Calculated properties

DFT (PBEsol) predicts that the band of the O-H stretch of OH bonded to Si (one mode per cell) at the reacting site before the step Ta-O-H* + HfCl4 → Ta-O-HfCl3* + HCl (earlier: TaCl5 binds at O-H and loses Cl as HCl, then H2O replaces the grafted group's Cl with OH, releasing HCl (four times)) on hydroxylated α-cristobalite SiO<sub>2</sub>(101) (single silanols, 4.9 OH/nm²) (1.6 nm² surface cell) (remark: such values missed their lab check in r2SCAN+rVV10) has a harmonic wavenumber of 3603 cm-1.
r2SCAN+rVV10 gives a free-standing (110) film of 6 cation layers cut from tetragonal (P42/nmc) HfO2 (indexed on a 3.6 × 3.6 × 5.2 Å cell, with 1 NH3 taken up on each face per 26 Å² cell) (remark: not checked against measurements; it may have no barrier to the lower form; sensitive to the arrangement of H; only metastable) a magnitude of the difference between its faces' vacuum levels of 0.02 eV.
DFT (PBEsol) predicts that the band of the rock of CH3 bonded to C (mixed with the rock of CH3 bonded to N; the highest in wavenumber of 3 such; 2 modes per cell) at the reacting site after the step O-H* + Hf(NEtMe)4 → O-Hf(NEtMe)3* + HNEtMe on Si(100)-2×1 saturated with one OH and one H per dimer (OH groups aligned on one side of the row) (1.2 nm² surface cell) (remark: the product may have lower forms) has a harmonic wavenumber (intensity-weighted mean) of 1059 cm-1.